Simulation summary

With revPBE, we obtain for half-Heusler YNiBi (F-43m) (-1.5% biaxial strain in the (001) plane) an energy relative to the unstrained cell of 6.491 meV/atom and a mean in-plane stress, positive in tension of -3.096 GPa.

Calculations on rhombohedral strontium silicide SrSi2 (R-3m, no. 166) with MACE-MPA-0 (machine-learned potential) yield a shear modulus (Hill average) of 37.43 GPa, a Young's modulus (Hill average) of 93.85 GPa, an elastic constant C11 of 119.7 GPa, an elastic constant C12 of 45.15 GPa, an elastic constant C13 of 35.83 GPa and an elastic constant C33 of 101.8 GPa.

With SevenNet-l3i5 (machine-learned potential), we obtain for tetragonal barium ruthenium niobium oxide Ba2RuNbO6 (P4/mmm, no. 123) (+3% biaxial strain parallel to (110), zero out-of-plane strain) an energy relative to the unstrained cell of 25.66 meV/atom and a mean in-plane stress, positive in tension of 9.197 GPa.

With PBE, we obtain for hexagonal intermetallic Cu7Al2Ga2 (P-6m2, no. 187) a lattice constant a of 4.156 Å, a lattice constant c of 10.09 Å, a density of 7.023 g/cm³, a mean distance to the nearest neighbour of 2.445 Å, a shortest distance from Ga to its first shell of neighbours of 2.412 Å and a longest distance from Ga to its first shell of neighbours of 2.841 Å.

With PET-OMat-S (machine-learned potential), we obtain for a sheet of MoTe2 (-1.2% biaxial strain in its plane) an energy relative to the unstrained cell of 3.457 meV/atom and a mean in-plane stress, positive in tension of -1.288 N/m.

Calculations on monoclinic scandium nickel silicide Sc3NiSi3 (C2/m, no. 12) (-4.5% (001) biaxial strain) with MS2 yield a density of states within about 0.4 eV of the Fermi level of 0.549 states/eV per atom.

Calculations on triclinic Al2Ga3InP2As4 (P1, no. 1) (P1 chemical order, 36% hetero-pairs) with GFN1-xTB (tight binding) yield an energy relative to the P1 order with 50% unlike pairs of 2.945 meV/atom.

With PBE, we obtain for trigonal sodium titanium oxide NaTi2O3 (P-3m1, no. 164) (-3.6% uniaxial deformation along [11-20], cell otherwise fixed) a mean distance to the nearest neighbour of 2.115 Å, a shortest distance from Ti to its first shell of neighbours of 2.070 Å and a longest distance from Ti to its first shell of neighbours of 2.103 Å.